First-principles data

an intermediate of the gas-phase ligand exchange Rh(CH2CHCH2)3 + BH3 → RhH(CH2CHCH2)2 + BH2CH2CHCH2, singlet, with both the old and the new bonds / r²SCAN-D4//ωB97X-D3(BJ) (remark: not checked against measurements) / enthalpy at 298 K relative to the separated reactants: -116.8 kJ/mol
the reactant complex of the gas-phase ligand exchange Ru(C2H5)Cp(CO)2 + Al(CH3)2Cl → RuCpCl(CO)2 + Al(C2H5)(CH3)2, singlet / r²SCAN-D4//ωB97X-D3(BJ) (remark: not checked against measurements) / enthalpy at 298 K relative to the separated reactants: -50.6 kJ/mol
intermediate of the gas-phase ligand exchange Rh(acac)(cod) + Al(CH3)3 → Rh(CH3)(cod) + Al(acac)(CH3)2, singlet, with both the old and the new bonds; acac: acetylacetonate, cod: 1,5-cyclooctadiene / PW6B95-D3(BJ)//ωB97X-D3(BJ) (remark: not checked against measurements) / enthalpy at 298 K relative to the separated reactants: -88.3 kJ/mol
pre-reactive complex for gas-phase ligand exchange between InCl3 and Al(C2H5)3 to form In(C2H5)Cl2 and Al(C2H5)2Cl, singlet / r²SCAN-D4//ωB97X-D3(BJ) (remark: not checked against measurements) / enthalpy at 298 K relative to the separated reactants: -60.5 kJ/mol
reactant complex of the gas-phase reaction MoH2Cp2 + HOSiH2OSiH2OH → MoH(OSiH2OSiH2OH)Cp2 + H2, singlet; path: proton relay through the neighboring OH; second reactant: a molecular model of a pair of neighbouring silanols; surface modeled: silica / ωB97M-V//ωB97X-D3(BJ) (remark: not checked against measurements) / enthalpy at 298 K relative to the separated reactants: -58.8 kJ/mol
exit-channel complex of the protolysis IrF6(g) + HI(g) → IrF5I(g) + HF(g), quartet / PBE0-D3(BJ)//ωB97X-D3(BJ) (remark: not checked against measurements; strong spin-orbit coupling is left out) / enthalpy at 298 K relative to the separated reactants: -106.4 kJ/mol
product complex (PC) for the ligand exchange WCl6(g) + Al(CH3)3(g) → W(CH3)Cl5(g) + Al(CH3)2Cl(g), singlet / PW6B95-D3(BJ)//ωB97X-D3(BJ) (remark: not checked against measurements) / enthalpy at 298 K relative to the separated reactants: -108.6 kJ/mol
the product complex of the gas-phase ligand exchange Ru(Me-amd)2(CO)2 + AlH3 → RuH(Me-amd)(CO)2 + AlH2(Me-amd), singlet; Me-amd: N,N'-dimethylacetamidinate / r²SCAN-D4//ωB97X-D3(BJ) (remark: not checked against measurements) / enthalpy at 298 K relative to the separated reactants: -250.2 kJ/mol
the reactant complex of the gas-phase reaction MoO2Br2 + Si(OOH)(OSiH3)3 → MoO(OOSi(OSiH3)3)(OH)Br2, singlet; second reactant: a molecular model of a hydroperoxide; surface modeled: silica / r²SCAN-D4//ωB97X-D3(BJ) (remark: not checked against measurements) / enthalpy at 298 K relative to the separated reactants: -42.6 kJ/mol
the reactant complex of the gas-phase protolysis MoH2Cp2 + HCOOH → MoH(HCOO)Cp2 + H2, singlet / PBE0-D3(BJ)//ωB97X-D3(BJ) (remark: not checked against measurements) / enthalpy at 298 K relative to the separated reactants: -40.9 kJ/mol
pre-reactive complex of the abstraction HfCl4 + SiCl3 → HfCl3 + SiCl4 in the gas phase, doublet / ωB97M-V//ωB97X-D3(BJ) (remark: not checked against measurements; strong spin-orbit coupling is left out) / enthalpy at 298 K relative to the separated reactants: -18.1 kJ/mol
reactant complex of the gas-phase reaction Si(CH3)3(N(CH3)2) + HOSiH2OSiH2OH → Si(CH3)3(OSiH2OSiH2OH) + HN(CH3)2, singlet; second reactant: a molecular model of a pair of neighbouring silanols; surface modeled: silica / ωB97M-V//ωB97X-D3(BJ) (remark: not checked against measurements) / enthalpy at 298 K relative to the separated reactants: -48.4 kJ/mol
the product complex of the gas-phase silylation Ni(CH2CHCH2)Cp + Si2H6 → Ni(SiH3)Cp + SiH3CH2CHCH2, singlet / r²SCAN-D4//ωB97X-D3(BJ) (remark: not checked against measurements) / enthalpy at 298 K relative to the separated reactants: -69.4 kJ/mol
intermediate formed when ZrF4 undergoes gas-phase ligand exchange with AlH(CH3)2 to yield ZrHF3 and Al(CH3)2F, singlet, with both the old and the new bonds / PBE0-D3(BJ)//ωB97X-D3(BJ) (remark: not checked against measurements) / enthalpy at 298 K relative to the separated reactants: -115.4 kJ/mol
pre-reactive complex for gas-phase ligand exchange between Nb(CH3)3Cl2 and AlCl3 to form Nb(CH3)2Cl3 and Al(CH3)Cl2, singlet / ωB97M-V//ωB97X-D3(BJ) (remark: not checked against measurements) / enthalpy at 298 K relative to the separated reactants: -73.8 kJ/mol
an intermediate of the gas-phase ligand exchange B(CH3)3 + Zn(C2H5)2 → B(CH2CH3)(CH3)2 + Zn(C2H5)(CH3), singlet, with both the old and the new bonds / r²SCAN-D4//ωB97X-D3(BJ) (remark: not checked against measurements) / enthalpy at 298 K relative to the separated reactants: -4.0 kJ/mol
pre-reactive complex for gas-phase ligand exchange between WCl5 and SiH2I2 to form WCl4I and SiH2ClI, doublet / r²SCAN-D4//ωB97X-D3(BJ) (remark: not checked against measurements; strong spin-orbit coupling is left out) / enthalpy at 298 K relative to the separated reactants: -9.6 kJ/mol
prereaction complex for the Si(OCH3)2(CH2CH2CH3)(OSiF(OSiH3)2) + CH3OH channel of the gas-phase Si(OCH3)3(CH2CH2CH3) + SiF(OH)(OSiH3)2 reaction, singlet; second reactant: a molecular model of a silanol beside a fluoride; surface modeled: silica / r²SCAN-D4//ωB97X-D3(BJ) (remark: not checked against measurements) / enthalpy at 298 K relative to the separated reactants: -53.7 kJ/mol
precursor complex for the gas-phase Al(CH3)2Cl + SiF2 → Al(SiF2CH3)(CH3)Cl insertion, singlet / PW6B95-D3(BJ)//ωB97X-D3(BJ) (remark: not checked against measurements) / enthalpy at 298 K relative to the separated reactants: -82.6 kJ/mol
pre-reactive complex for gas-phase ligand exchange between Ti(CH3)Cl3 and BH3 to form TiHCl3 and BH2CH3, singlet / ωB97M-V//ωB97X-D3(BJ) (remark: not checked against measurements) / enthalpy at 298 K relative to the separated reactants: -60.1 kJ/mol
the product complex of the gas-phase reaction Hf(CH3)2Cp2 + Si(O)(OSiH3)3 → Hf(CH2)(CH3)Cp2 + Si(OH)(OSiH3)3, doublet; second reactant: a molecular model of a non-bridging oxygen, which is an Si-O radical; surface modeled: silica / PW6B95-D3(BJ)//ωB97X-D3(BJ) (remark: not checked against measurements) / enthalpy at 298 K relative to the separated reactants: -138.7 kJ/mol
reactant complex of the gas-phase abstraction Ru(dmbd)(CO)3 + OH → Ru(CH3C(CH2)C(CH2)CH2)(CO)3 + H2O, doublet; dmbd: 2,3-dimethylbutadiene / PW6B95-D3(BJ)//ωB97X-D3(BJ) (remark: not checked against measurements) / enthalpy at 298 K relative to the separated reactants: -60.3 kJ/mol
the reactant complex of the gas-phase abstraction ZrCl4 + SiH3 → ZrCl3 + SiH3Cl, doublet / PBE0-D3(BJ)//ωB97X-D3(BJ) (remark: not checked against measurements) / enthalpy at 298 K relative to the separated reactants: -28.2 kJ/mol
product complex of the gas-phase reaction Si(CH3)3(N(CH3)2) + Si(OCH3)(OSiH3)3 → Si(CH3)3(OCH3) + Si(OSiH3)3(N(CH3)2), singlet; second reactant: a molecular model of a methoxy group; surface modeled: silica / ωB97M-V//ωB97X-D3(BJ) (remark: not checked against measurements) / enthalpy at 298 K relative to the separated reactants: -36.0 kJ/mol